{"formula": "6-layer WS2 slab with layer registry AbA BcB CaC AbA CaC BcB, anions in capitals", "case": "sites lettered from the bottom, anions in capitals", "xc": "HSE06 on r2SCAN+rVV10 geometries", "remark": "not checked against measurements", "theoretical band gap [eV]": 1.60}
{"formula": "reaction SiH3Cl* → SiH2Cl* + H* on Co/Si-terminated CoSi(100) precovered with 1.9 (Cp) per nm²", "case": "1.56 nm² cell", "xc": "rev-vdW-DF2", "remark": "not checked against measurements; it may split as it lands", "reaction energy (each species adsorbed separately) [eV]": -0.11}
{"formula": "free-standing β-Ga2O3 (001) slab (C2/m phase) with 6 cation layers", "case": "indexed on a 12.2 × 3.0 × 5.8 Å cell, 2×1 cell, with 2 × (O replaced by NH) on each face per 37 Å² cell", "xc": "r2SCAN+rVV10", "remark": "not checked against measurements; sensitive to the arrangement of H", "change in ionisation energy from the bare film (from the bulk band edge, mean of both faces) [eV]": -2.61}
{"formula": "silicon vacancy (V_Si) in the vicinity of the Si(001)-Si3N4 interface", "case": "1.2 Å into the Si from interface 1", "xc": "HSE", "remark": "one site in one model; includes a wider rearrangement of the stack; the carrier is trapped on other atoms nearby; its rebonding leaves an atom further out short of a bond; this method missed its lab check", "transition level above valence band of Si (0/-1) [eV]": 0.56}
{"formula": "gaseous NbOF2", "case": "name: difluorooxoniobium", "xc": "binary-encounter-Bethe (BEB) theory on G0W0 levels//ωB97X-D3(BJ)", "remark": "not checked against measurements", "peak total electron-impact ionization cross section [Å²]": 8.21, "electron energy at the peak of the ionization cross section [eV]": 100}
{"formula": "a Ga vacancy near the interface of HfO2 on GaN(0001)", "case": "0.9 Å into the GaN from interface 1, the Ga face, (0001), of GaN against HfO2, at a site bonded to 3 N + 1 O, Fermi level at the VBM of GaN, against α-Ga", "xc": "HISS", "remark": "one site in one model; the defect moves or rebonds away from this site; includes a wider rearrangement of the stack; a hybrid's energy for a metal is a doubtful reference; not checked against measurements", "formation energy (charge +2) [eV]": 2.31}
{"formula": "C2H4 on an unpassivated Si0.5Ge0.5(100) film surface, buckled dimers, primitive (2×2) reconstruction", "case": "coverage 0.82 per nm², intact", "xc": "r2SCAN+rVV10", "remark": "one random arrangement of the alloy", "shortest bond from adsorbate C to surface Ge [Å]": 2.02, "shortest bond from adsorbate C to surface Si [Å]": 1.94, "largest change in C-C bond length on adsorption [Å]": 0.223, "largest change in C-H bond length on adsorption [Å]": 0.009}
{"formula": "reaction Ru(CH2CHCHCH2)(PhEt)* + O* → Ru(CH2CHCHCH)(PhEt)* + OH* on Ru(0001)", "case": "PhEt: ethylbenzene", "xc": "harmonic transition-state theory on optB88-vdW//rev-vdW-DF2", "remark": "the same calculation in rev-vdW-DF2 missed its lab check on barriers; a bond is so stretched that an adsorbate may be little more than its pieces; the barrier may be far too high, as the path may not begin at the reactant's lowest pose", "log10 of the forward rate constant in s⁻¹ (200 °C, per site at unit coverages)": -5.4, "log10 of the forward rate constant in s⁻¹ (300 °C, per site at unit coverages)": -2.4, "log10 of the forward rate constant in s⁻¹ (400 °C, per site at unit coverages)": -0.3}